| formula | symmetry | system | method | result |
|---|---|---|---|---|
| ordered TiPtGe0.5Si0.5 | R3m | neutral platinum vacancy (V_{Pt}) (next to 3 Ge, 1 Si and 4 Ti), 24-atom supercell, elemental reference states | PBEsol | energy of formation 3.2 eV |
| InBP2 | R3m | neutral H interstitial, 28-atom cell, from the pure elements | PBEsol | energy of formation -0.3 eV |
| LaAsO3 | P21/m | (001) surface, 12.1 Å film | PBE | calculated energy gap 2.7 eV |
| Ta2C | - | film with its surfaces parallel to the (10-10) planes, ~8 Å thick, outermost Ta replaced by V | PBE | magnetic moment 0.4 μB per atom |